Calculated properties

Calculations on Al on the Ga site neighboring Be in an interstitial position (Al_Ga–Beᵢ) in GaN (charge +2, Cs symmetry) with r²SCAN (remark: further local modes may be missing) yield an average Be–N bond length over 3 bonds to the defect Be of 1.673 Å, an average Al–N bond length over 2 bonds to the defect Al of 1.843 Å and a net μ_spin of 0 μB.